Computed values

Formula; Symmetry; Case; Theory; Remark; Result
hcp Os bicrystal boundary of symmetric tilt type, GB plane (11-21), tilt axis [1-100]; -; -; PBEsol + Landauer transport; the same calculation in r2SCAN missed its lab check; "resistance-area product 0.552 fΩ m²; mean electron reflectance 41.3 %; Landauer conductance per unit cross-sectional area 0.7488 ×10¹⁵ S/m²"
Ge-Ge bond cleavage by aqueous HF in the GeH(GeH3)(SiH3)-GeH3 cluster model of SiGe; -; direct reaction in 1 M etchant without forming an adduct, 3 extra explicit solvent waters; r2SCAN-D4/SMD//B3LYP-D4; this method missed its lab check; "Gibbs free energy of association of the separated reactants into the reactant complex at 25 °C 26.5 kJ/mol; free-energy barrier from the separated reactants for Ge–F bond formation and Ge–Ge bond cleavage with 4 hydrogen transfers at 25 °C 162.1 kJ/mol; relative free energy of the product complex (PC) at 25 °C, with the sum of the isolated reactants set to zero 48.2 kJ/mol"
Mo(cyclo[CCHCHCHCH])(CH2CHCH2)(CO)2 adsorbed on Mo(110); -; -; rev-vdW-DF2; this method missed its lab check; formation energy relative to Mo(s), CH4(g), H2O(g) and H2(g) 7.34 eV
orthorhombic WO2; Pnma; -; rev-vdW-DF2; -; "top of the phonon spectrum, neglecting LO/TO splitting 800 cm⁻¹; zero-point vibrational energy 0.074 eV per atom; S_vib at 298 K per mole of formula units 50.1 J/(mol K)"
clean Si(100)-p(2×2) with buckled dimers; -; "surface Si atom (bonded to 3 Si, and to C of the adsorbate; 0.2 Å below the adsorbate-free surface's top heavy atom) beside reacted GaEt3 (split into C4H10Ga (on Si) and C2H5 (on Si)), θ = 0.85 nm⁻²"; PBEsol ΔSCF on r2SCAN+rVV10 geometries; "its lab check passed, but had no case like this; other products may be lower"; "Si 2p3/2 XPS binding energy referred to the vacuum level of the surface before adsorption and calibrated to a single measured peak 104.65 eV; Si 2p3/2 core-level shift with respect to the substrate line 0.31 eV"
methylated amorphous SiO2 as a model for SiOCH, with 2.8 Si–CH3 nm⁻² and 1.4 OH nm⁻²; -; inhibitor layer of dichlorodimethylsilane (bound by SiMe2Cl2 + H* → SiC2H6Cl* + HCl), lateral cell area: 1.45 nm²; optB88-vdW//r2SCAN+rVV10; "r2SCAN+rVV10 missed its lab check on layers' densities and losses; another form might fill its gaps; one patch of a glass that a learned potential made; the slab may have a lower form; this layer may not form"; θ_sat, until sites run out or further molecules gain over 0.5 eV less than the first 0.7 molecules per nm²
Ag (silver); Fm-3m, cubic; Rh_Ag at the unstable stacking fault along the 1/6[11-2] slip path on (111); RPBE on r2SCAN geometries; not checked against measurements; "E_seg at the site nearest the fault plane, negative for binding 0.056 eV; E_seg at the most stable site near the fault, negative for binding -0.001 eV"
a Si vacancy with added H near the interface of HfO2/SiO2 on Si0.75Ge0.25(001) strained to Si; -; 3.1 Å into the Si0.75Ge0.25 from interface 1, the upper (001) face of Si0.75Ge0.25 against SiO2; r2SCAN; "one site in one model; a metastable level in HSE06; the same calculation in HSE06 missed its lab check"; ε(0/-1) − E_VBM, Si0.75Ge0.25 0.22 eV